Computed values

Within HSE06, an C atom in an interstitial position near the boundary between nitrided SiO₂ and 4H-SiC polar faces (1.8 Å into the amorphous SiO2 from interface 1, the Si face, (0001), of 4H-SiC against nitrided SiO2, bonded to 1 C + 1 H at charge +2, bonded to 1 C + 2 Si at charge -2, Fermi level at the VBM of 4H-SiC, against graphite) (remark: one site in one model; not converged with the cell's size; not checked against measurements) is found to have a formation energy for a defect charge of -2 of 6.86 eV.